First-principles data

DFT (r2SCAN) run on 2H-WS2, H interstitial, 2H polytype, at the measured lattice, charge 0, Cs symmetry, local vibrational mode: the highest of 4, mainly a stretch of S-H (remark: rough, as the stretch pulls hard on its neighbours) finished: mode frequency (harmonic) = 1824 cm^-1, harmonic vibrational frequency of the deuterated defect (H → D) = 1303 cm^-1, harmonic frequency with ³⁴S substituted for ³²S at a site 1.43 Å from the defect's H = 1823 cm^-1
PBEsol (partly with r2SCAN force constants) + T-matrix and Boltzmann transport run on InAs, Ta incorporated on the In sublattice, charge +2, no free-carrier scattering, 1e20 defects/cm³ (remark: the same calculation in r2SCAN missed its lab check on dopants that give free carriers; the change in the bonds probably reaches beyond the atoms calculated; from a small supercell, whose images affect the defect strongly; the host's gap nearly or wholly closes in this functional) finished: lattice thermal conductivity κ_L at 300 K in the mass-only approximation for defect scattering = 16.8 W/m-K
DFT (r2SCAN) run on LiTaO3 (R3c), LiNbO3-type structure, in compression along [0001], other stresses relaxed (remark: not checked against measurements; approximate; only a few wavevectors were tested) finished: critical true stress σ_c (elastic instability occurs first) = 31.3 GPa, nominal compressive strain at the onset of instability = 13.2 %
a collision-limit estimate on PBE0-D3(BJ) run on gas-phase reaction W(PF3)4 → W(PF3)3 + PF3 (remark: not checked against measurements) finished: upper-bound log10 k(p→∞) at 200 °C, with k in s⁻¹ = -1.4, upper-bound log10 k(p→∞) at 300 °C, with k in s⁻¹ = 2.2, upper-bound log10 k(p→∞) at 400 °C, with k in s⁻¹ = 4.6
HSE06 ΔSCF run on Al2O3 on GaAs(001) (As-term.), As atom (bonded to 1 H at 1.55 Å and 2 Ga at 2.47 to 2.52 Å; 0.7 Å into the GaAs from the interface) in a stack (remark: atoms' shifts narrowly missed their lab check; one small model of the interface) finished: ΔBE(As 3d) vs. the GaAs interior mean = 0.25 eV
r2SCAN+rVV10 run on polar orthorhombic (Pca21) ZrO2 with La on 6.25% of the cation sites, Gd on 6.25% of the cation sites and compensating vacancies on 3.12% of the O sites, stress-free, one quasi-random Zr28La2Gd2O62 cell, single domain, axis 1 the long one and 3 along the polarization as counted from fluorite (remark: not checked against measurements; the polar phase is strongly distorted; functionals disagree widely) finished: d33,f of a substrate-clamped film along the c axis = 2.39 pm/V
ωB97X-D3(BJ) run on first-order saddle point along the gas-phase oxidative-addition pathway from MoCl4 + SiH4 to MoH(SiH3)Cl4, singlet path finished: abs(ν_imag) = 72 cm^-1, chlorine–silicon interatomic distance for the additional bond joining the reactants = 2.83 Å, order of the additional chlorine-silicon bond between the two reacting species from Mayer analysis = 0.12, sum of Hirshfeld atomic charges Σq over the fragment from reactant 1 = 0.02 e
hybrid DFT (HSE06) run on H interstitial in an Pt(111)-electroded amorphous SiO2 stack, 10.4 Å from the electrode's outer plane at interface 1, in the amorphous SiO2, 9.9×10¹³ per cm² (remark: one site in one model; includes a false magnetism of the electrode) finished: defect charge state in electronic equilibrium with the electrode = 1 e, electron transfer to the electrode from the defect (QTAIM/Bader), number of electrons = 0.59, nearest-neighbour distance of the H atom (H–O) = 0.970 Å, Bader charge on H = 0.66 e
HSE06 on r2SCAN geometries run on amorphous oxide of In and Ga in the atomic ratio 3:1, O atom (bonded to 4 In; 3.58 Å from the defect) at interstitial H (charge -1; as a hydroxyl; nearest metals In at 2.5 Å, In at 2.5 Å, In at 2.8 Å, In at 3.0 Å and In at 3.1 Å) (remark: such values missed their lab check; a learned potential made the glass; it may ionize in a larger cell; metals trap two of the electrons, and in HSE06 such forms are almost never as stable as charge +1; includes a lasting rearrangement of the glass) finished: C_Q(¹⁷O) = 3.11 MHz
rev-vdW-DF2 run on the reaction Hf(N(CH3)2)(NH)* → Hf(N(CH3)2)* + NH* on Hf/N-terminated HfN(100) (remark: this method puts whole depositions too far uphill; the program warned about an electronic state) finished: reaction energy with each species adsorbed separately = 2.32 eV
transition-state theory on r2SCAN+rVV10 run on a-SiO2 (4.1 OH/nm²), reaction O-H* + TiCl4 → O-TiCl3* + HCl at a full inhibitor layer of acetic acid (bound by AcOH + OH* → C2H3O2* + H2O; 3.4 per nm²), less one molecule per cell,, 1.45 nm² cell, gas at 10 Pa (remark: not checked against measurements; one patch of a glass that a learned potential made; the slab has a lower form; with estimated vibrations) finished: activation energy for reaction out of the adsorbed state from the Arrhenius equation at 250 °C = 0.95 eV, log10(ν / s⁻¹) of the reaction out of the adsorbed state at 250 °C = 13.1, log10 of the rate constant from the adsorbed state in s⁻¹ at 250 °C = 3.9, log10 of the back-reaction rate constant in s⁻¹ at 250 °C = 6.9, k_B T² d ln k_des/dT for the gaseous product at 250 °C = 0.41 eV, base-10 logarithm of the Arrhenius A factor for release of the gaseous product from the surface, in s⁻¹, at 250 °C = 15.2
DFT (LDA) run on HfO2 (Pca2₁) doped with Ti at 6.25% of the cation sublattice, (001) film at -2% biaxial strain, one quasi-random Hf30Ti2O64 cell (remark: not checked against measurements) finished: average low-frequency dielectric constant at constant strain = 21.1, through-thickness static dielectric constant at fixed strain = 21.3, direction-averaged optical permittivity = 5.33, ε_11^S (static, a = long axis) = 19.0, ε_b at fixed strain (static) = 23.1, low-frequency dielectric constant along [001], the polar axis, at constant strain = 21.3
transition-state theory on r2SCAN-D4//PBE0-D3(BJ) run on gas-phase reaction Mo(NEt2)4 → MoH(NEt2)3 + EtN=CHMe (remark: not checked against measurements; the saddle lies below the separated products; a ground state's spin is unsure; the products need a change of spin) finished: log10 k_uni (s⁻¹) in the high-pressure limit at 200 °C = 3.5, log10 k_uni (s⁻¹) in the high-pressure limit at 300 °C = 5.3, log10 k_uni (s⁻¹) in the high-pressure limit at 400 °C = 6.6
rev-vdW-DF2//r2SCAN+rVV10 run on clean (100) surface of TiN, reaction Et2S → C4H9S* + H* (by C-H scission, on the surface's metal atoms; Et2S = diethyl sulfide), 1.16 nm² cell (remark: not checked against measurements) finished: reaction energy before product desorption, relative to the separated reactants = -0.26 eV
DFT (r2SCAN) run on gadolinium-doped Ga0.75Sc0.25N, hexagonal BN-like polymorph with planarity enforced, 16.7% cation-site doping, stress-free, one quasi-random Ga28Sc12Gd8N48 cell (remark: not checked against measurements) finished: relative energy (wurtzite phase = 0) = 189.9 meV per formula unit
a collision-limit estimate on r2SCAN-D4//PBE0-D3(BJ) run on the gas-phase reaction NbI3 → NbI2 + I (remark: not checked against measurements) finished: upper-bound log10 k(p→∞) at 200 °C, with k in s⁻¹ = -15.8, upper-bound log10 k(p→∞) at 300 °C, with k in s⁻¹ = -10.2, upper-bound log10 k(p→∞) at 400 °C, with k in s⁻¹ = -6.3